## trigonal WAl₂O₆ (space group P3̄1m)
r2SCAN+U results
calculated min. direct gap: 3.42 eV
calculated E_gap with SO coupling: 2.89 eV

## MnGe2Se4 (space group Ama2)
DFT-HSE06 results
calculated min. direct gap: 1.83 eV
calculated E_gap with SO coupling: 1.72 eV

## SiAs2Se4 (space group Cm)
DFT-HSE06 results
calculated min. direct gap: 0.67 eV
calculated E_gap with SO coupling: 0.46 eV

## Sb2SiS4 (space group R-3m)
HSE06+D3 results
calculated min. direct gap: 0.42 eV
calculated E_gap with SO coupling: 0.36 eV
density: 4.49 g/cm3
E_compound − E_competing phases: 331 meV atom⁻¹

## orthorhombic ordered Sc₀.₅Al₀.₅N (space group Pna2₁)
DFT-HSE06 results
calculated min. direct gap: 4.26 eV

## tetragonal Bi₂Sr₃BaO (space group I4mm)
DFT-HSE06 results
calculated min. direct gap: 1.29 eV
calculated E_gap with SO coupling: 0.71 eV
density: 5.97 g/cm3
E_compound − E_competing phases: -4 meV atom⁻¹

## triclinic CdAg₂SiTeSe₃ (space group P1)
DFT-HSE06 results
calculated min. direct gap: 1.69 eV
calculated E_gap with SO coupling: 1.57 eV
density: 5.46 g/cm3
E_compound − E_competing phases: 28 meV atom⁻¹

## monoclinic In₂Ag₂TeS₃ (space group C2)
DFT-r2SCAN results
calculated min. direct gap: 0.74 eV

## orthorhombic AlNa₃As₂ (space group Ibam)
DFT-HSE06 results
calculated min. direct gap: 1.82 eV

## BaCaGdBiO6 (space group P-1)
DFT-HSE06 results
calculated min. direct gap: 3.78 eV

## Zr7GeMo4O16(PO4)8 (space group P1)
DFT-HSE06 results
calculated min. direct gap: 4.82 eV
calculated E_gap with SO coupling: 4.80 eV
density: 3.36 g/cm3
E_compound − E_competing phases: 11 meV atom⁻¹

## orthorhombic Cu₂AgPS₄ (space group Pmn2₁)
DFT-HSE06 results
calculated min. direct gap: 2.66 eV
calculated E_gap with SO coupling: 2.48 eV
density: 4.33 g/cm3
E_compound − E_competing phases: -3 meV atom⁻¹

## trigonal Ge₃TeSe₂ (space group P3m1)
HSEsol results
calculated min. direct gap: 0.71 eV
calculated E_gap with SO coupling: 0.48 eV
density: 5.90 g/cm3

## monoclinic As₂Te₂S (space group P2₁/c)
DFT-HSE06 results
calculated min. direct gap: 1.60 eV
calculated E_gap with SO coupling: 1.49 eV

## tetragonal ZnBa₂N₂ (space group I4/mmm)
DFT-HSE06 results
calculated min. direct gap: 1.34 eV

## orthorhombic Sm₂BaS₄ (space group Pnma)
DFT-HSE06 results
remark: 4f levels left out
calculated min. direct gap: 2.55 eV
calculated E_gap with SO coupling: 2.53 eV

## orthorhombic CuHoPbSe₃ (space group Pnma)
DFT-HSE06 results
remark: 4f levels left out
calculated min. direct gap: 2.14 eV

## ZnAlSbTe (space group Pmn21)
DFT-HSE06 results
calculated min. direct gap: 2.22 eV
calculated E_gap with SO coupling: 1.96 eV

## monoclinic MnCeRb₂O₄ (space group P2/m)
r2SCAN+U results
calculated min. direct gap: 1.51 eV
calculated E_gap with SO coupling: 1.42 eV

## monoclinic Cu₃AsSe₃S (space group Cm)
DFT-HSE06 results
calculated min. direct gap: 0.56 eV
density: 5.33 g/cm3
E_compound − E_competing phases: 4 meV atom⁻¹

## orthorhombic TiRb₂As₂O₈ (space group Pnma)
DFT-HSE06 results
calculated min. direct gap: 5.74 eV

## tetragonal BeSrSbH (space group P4/nmm)
DFT-HSE06 results
calculated min. direct gap: 1.04 eV
calculated E_gap with SO coupling: 0.80 eV

## rhombohedral Bi₂CaTe₄ (space group R3̄m)
DFT-HSE06 results
calculated min. direct gap: 1.25 eV
calculated E_gap with SO coupling: 0.13 eV

## triclinic Cu₃Y₇Te₁₂ (space group P1)
DFT-r2SCAN results
calculated min. direct gap: 1.39 eV